Simulation summary

Experiment gives undoped Li2O (Fm-3m) a band gap of 8.0 eV (single crystal).
Q: What does rSCAN give for a nitrogen substitutional on oxygen (N_{O}) in Li2O [R-3m] (biaxial ε_∥ = +2% on (111), 12.5% N)?
A: The calculated maximum gap around the Fermi energy is 3.939 eV and the calculated energy separation between the highest filled and lowest empty states is 0.000 eV.

Task: estimate the GGA-PBEsol result for a hafnium substitutional on indium (Hf_{In}) (next to 1 As and 3 P) in In2Ga4P5As [P1] (1 of 4 replaced).
Answer: calculated maximum gap around the Fermi energy 0.687 eV and calculated energy separation between the highest filled and lowest empty states 0.000 eV

Task: estimate the GGA-PBEsol result for a neutral Mg vacancy in MgHgSeTe [R3m] (28-atom cell).
Answer: calculated maximum gap around the Fermi energy 0.505 eV and calculated energy separation between the highest filled and lowest empty states 0.000 eV

In the lab, In0.4Ga0.6As (alloy, F-43m) shows a band gap of 0.9 eV (polycrystal, direct, n-type, extrapolated to 0 K, optical absorption).
Q: What does LAK give for a germanium substitutional on indium (Ge_{In}) (site 1 of 2) in ordered In0.4Ga0.6As [Cm] (with 25% germanium)?
A: The calculated maximum gap around the Fermi energy is 0.532 eV and the calculated energy separation between the highest filled and lowest empty states is 0.000 eV.